Calculated properties

## InGa$_{5}$P$_{3}$Sb$_{3}$ (space group Cm)
PET-OMat-S (machine-learned potential) results
lowest zone-center optical phonon frequency (negative if imaginary): 43.25 cm-1

## V$_{2}$InO$_{4}$ (space group Fd-3m)
SevenNet-l3i5 (machine-learned potential) results
remark: not the ground state
lowest zone-center optical phonon frequency (negative if imaginary): 86.61 cm-1

## SnSi$_{2}$Ge$_{3}$ (space group I-4m2)
LDA results
lowest zone-center optical phonon frequency (negative if imaginary): 59.74 cm-1

## In2BiSbTe4 (space group C2/m)
PBEsol results
lowest zone-center optical phonon frequency (negative if imaginary): 48.45 cm-1

## RbPbInP$_{2}$ (space group P-4m2)
PET-MAD-S 1.6 (machine-learned potential) results
lowest zone-center optical phonon frequency (negative if imaginary): 42.53 cm-1

## 1T-VTe2 (space group P-3m1)
LDA results
lowest zone-center optical phonon frequency (negative if imaginary): 111.3 cm-1

## cubic Laves phase SrPd2 (space group Fd-3m)
r²SCAN results
lowest zone-center optical phonon frequency (negative if imaginary): 80.90 cm-1

## hexagonal potassium antimonide
PET-OMAD-S (machine-learned potential) results
lowest zone-center optical phonon frequency (negative if imaginary): 35.27 cm-1

## ZnAl$_{2}$SnO$_{6}$ (space group P-3m1), +1% isotropic strain within the (0001) plane
PBE+D3(BJ) results
lowest zone-center optical phonon frequency (negative if imaginary): 60.33 cm-1

## HgZn$_{3}$S$_{4}$ (space group P3m1)
PBE results
lowest zone-center optical phonon frequency (negative if imaginary): 32.56 cm-1

## LiScTe2 (space group R3m)
SevenNet-0 (machine-learned potential) results
lowest zone-center optical phonon frequency (negative if imaginary): 40.97 cm-1

## Be$_{3}$ZnO$_{4}$ (space group Amm2), +2.25% strain along [010], no Poisson relaxation
PBE results
lowest zone-center optical phonon frequency (negative if imaginary): 120.4 cm-1

## CdZnSeTe (space group Pmm2), -2.4% isotropic strain within the (100) plane
SevenNet-l3i5+D3(BJ) (machine-learned potential) results
lowest zone-center optical phonon frequency (negative if imaginary): 34.15 cm-1

## Ge$_{11}$Sn (space group Cm)
SevenNet-0 (machine-learned potential) results
lowest zone-center optical phonon frequency (negative if imaginary): 40.74 cm-1

## Ti$_{2}$Cd (space group I4/mmm), constrained to the Hf$_{2}$Cd lattice
MACE-MPA-0 (machine-learned potential) results
lowest zone-center optical phonon frequency (negative if imaginary): 75.05 cm-1

## MgPb$_{4}$SSe$_{4}$ (space group I4mm)
MACE-MPA-0 (machine-learned potential) results
lowest zone-center optical phonon frequency (negative if imaginary): -103.7 cm-1

## akimotoite (magnesium metasilicate), +1.5% isotropic strain within the (0001) plane
r²SCAN results
lowest zone-center optical phonon frequency (negative if imaginary): 281.7 cm-1

## TiNbAl$_{4}$ (space group F222)
PET-OMat-S (machine-learned potential) results
lowest zone-center optical phonon frequency (negative if imaginary): -61.09 cm-1

## Sc$_{2}$AlN$_{3}$ (space group I4/mmm)
SevenNet-0+D3(BJ) (machine-learned potential) results
lowest zone-center optical phonon frequency (negative if imaginary): -99.41 cm-1

## Sc$_{3}$AlN$_{4}$ (space group I4/mmm), -0.5% isotropic strain within the (001) plane
r²SCAN results
lowest zone-center optical phonon frequency (negative if imaginary): -33.63 cm-1

## Si$_{2}$CGe (space group P3m1), under uniaxial strain of -1.2% in the [0001] direction
GFN1-xTB (tight binding) results
lowest zone-center optical phonon frequency (negative if imaginary): 99.79 cm-1

## Pb$_{2}$LaNbO$_{6}$ (space group Fm-3m)
PBEsol results
lowest zone-center optical phonon frequency (negative if imaginary): -219.9 cm-1

## tetra-auricupride (AuCu)
CHGNet 0.3.0 (machine-learned potential) results
lowest zone-center optical phonon frequency (negative if imaginary): 96.44 cm-1

## anatase hafnia, -3% isotropic strain within the (001) plane
PBE results
lowest zone-center optical phonon frequency (negative if imaginary): 99.96 cm-1
direction-averaged optical dielectric constant: 4.060
experimental value: unstrained HfO2 (phase not stated): electronic permittivity = 4 (from refractive index squared)